At the r2SCAN level, Ca₃InN₃ (calcium indium nitride) (space group Cmcm) (at 300 K) shows an a-axis phonon thermal conductivity κph of 5.3 W m-1 K-1, a lattice contribution to the b-axis thermal conductivity of 4.6 W m-1 K-1 and a c-axis lattice thermal conductivity of 6.0 W m-1 K-1.

According to r2SCAN with spin–orbit coupling, holes in ScF3 (space group R-3c) (remark: The holes are so heavy that they may hop rather than move in bands, which the calculation assumes) has a S at carrier concentration 1e+18 cm⁻³ and T = 900 K of 918 μV K⁻¹, a S at carrier concentration 1e+19 cm⁻³ and T = 900 K of 720 μV K⁻¹, a S at carrier concentration 1e+20 cm⁻³ and T = 900 K of 522 μV K⁻¹ and a S at carrier concentration 1e+21 cm⁻³ and T = 900 K of 323 μV K⁻¹.

According to r2SCAN, BiSc3S6 (space group P21/m) has a formation enthalpy of -1.7 eV per atom.

According to r2SCAN, Tb4Rh7Sb6 (space group Im-3m) has a λ of 0.46, a partial λ of the lowest three phonon branches relative to λ_tot of 6 %, a superconducting Tc without 4f moments of 0.64 K, a superconducting transition temperature from an anisotropic calculation without 4f moments of 0.74 K, a McMillan estimate of Tc with the 4f electrons treated as non-magnetic of 0.72 K and a critical temperature Tc from the Allen–Dynes formula with the 4f electrons treated as nonmagnetic of 0.73 K.

According to r2SCAN+rVV10, Sr2Ca3As4 (space group P21/c) (at 600 K) has an intragrain lattice thermal conductivity along a for a grain size of 100 nm of 0.73 W m-1 K-1, a κL along b in a single 100 nm grain of 0.77 W m-1 K-1 and a grain-interior phonon thermal conductivity parallel to c at 100 nm grain size of 0.80 W m-1 K-1.

At the r2SCAN level, RhSnS (rhodium tin sulfide) (space group P2₁/c) shows an average vibrational frequency of the rhodium atoms of 183 1/cm, an average vibrational frequency of the tin atoms of 138 1/cm and an average vibrational frequency of the sulfur atoms of 292 1/cm.

According to r2SCAN+rVV10, Rb₂ZnGeSe₄ (space group I-42m) (remark: without LO-TO splitting) has an ω_max(Γ) of 284 1/cm.

At the r2SCAN level, Y₃CuSiS₇ (space group P6₃) shows a frequency of the highest phonon mode of 573 1/cm, a highest longitudinal-optic mode frequency at the Brillouin zone centre of 573 1/cm, a phonon band centre of 228 1/cm, an equivalent Debye temperature for the first phonon frequency moment of 438 K, a width of the widest forbidden frequency range between phonon bands of 96 1/cm and a vibrational energy at 0 K of 42.4 meV/atom.

According to r2SCAN+rVV10, InGaSb₂ (indium gallium antimonide) (space group I-42d) has a Δa/a0 in percent at a ΔV/V0 of 1% of 0.33 and a per cent change in c-axis length for a unit-cell volume change of 1 per cent of 0.33.

According to r2SCAN, Ga4SnS7 (space group Pc) (at 300 K) has an a-axis phonon thermal conductivity κph of 1.2 W m-1 K-1, a lattice contribution to the b-axis thermal conductivity of 0.97 W m-1 K-1 and a c-axis lattice thermal conductivity of 1.1 W m-1 K-1.

At the r2SCAN level, Cu₄SnP₁₀ (copper tin phosphide) (space group R3m) (at 300 K) shows a frequency at 50% cumulative lattice thermal conductivity for 100 nm grains of 127 1/cm and a frequency at 90% cumulative lattice thermal conductivity for 100 nm grains of 178 1/cm.

According to r2SCAN with spin–orbit coupling, hole carriers in Ta₂Ni₃S₈ (tantalum nickel sulfide) (space group Pbam) (remark: The undoped crystal's own electrons and holes change the coefficient by 10 μV/K or more up to 10¹⁹ per cm³ at 600 K and up to 10²⁰ at 900 K, and the second set's often at heavier doping and lower temperature too. Those values, of which some even have their sign reversed, hang on the gap, and on giving electrons and holes the same relaxation time. r2SCAN usually makes a gap too narrow. HSE06 gives these bands a gap of 1.08 eV) has a highest power factor normalised by the relaxation time at 300 K of 8.8 ×10¹⁰ W/(m K² s), a highest power factor normalised by the relaxation time at 600 K of 15 ×10¹⁰ W/(m K² s) and a highest power factor normalised by the relaxation time at 900 K of 22 ×10¹⁰ W/(m K² s).